Simulation summary

[r²SCAN+rVV10] OH-terminated amorphous HfO2 (6.7 OH nm⁻²), reaction O-H* + Hf(OiPr)4 → O-Hf(OiPr)3* + iPrOH (Hf(OiPr)4 = tetraisopropoxohafnium) at a full inhibitor layer of bis(dimethylamino)dimethylsilane (bound by SiMe2(NMe2)2 + H* → SiC4H12N* + C2H7N; 1.7 per nm²), 1.19 nm² cell (remark: a surface atom is drawn up, over an unknown barrier; one patch of a glass that a learned potential made): Bader charge of the reacting H atom at the transition state = 0.62 e, Bader charge of the reacting Hf atom at the transition state = 2.69 e